Computed values

| compound | space group | system | functional | result |
|---|---|---|---|---|
| (112̄0) HgCdSSe surface | No. 160 | 4.3 Å thick film | PET-OMAD-S (machine-learned potential) | surface energy γ 0.2 J m⁻² |
| La-Sn-Pb compound LaSnPb₂ | No. 123 | - | PET-OMat-S (machine-learned potential) | transverse elastic wave velocity in the polycrystal 1.398 km s⁻¹; elastic Debye temperature θ_D 150.3 K |